Calculated properties

1. Ge–Si bond oxidation in GeH2(SiH3)-SiH3 (SiGe cluster model) by aqueous H2O2, 2 further explicit waters, etchant at 1 mol/L, an alternative to the lowest path found, one-step oxidation: ωB97M-V/SMD//B3LYP-D4 (remark: this method missed its lab check; ωB97M-V's barriers for Ge and SiGe are far above those from measured etch rates) Gibbs free energy barrier at 25 °C (largest rise from the reactants or any preceding minimum) 145.7 kJ mol⁻¹
2. reaction of Ge(OH)–OGeOH (model compound for GeO) with HF and the H3O⁺ ion that cleaves the Ge–O linkage in water, 3 further explicit waters, etchant at 1 mol/L, its parts already together, an alternative to the lowest path found, associative path: ωB97M-V/SMD//B3LYP-D4 (remark: this method missed its lab check; rough, as a constrained structure stands in for a saddle) Gibbs free energy barrier at 25 °C (largest rise from the reactants or any preceding minimum) 26.1 kJ mol⁻¹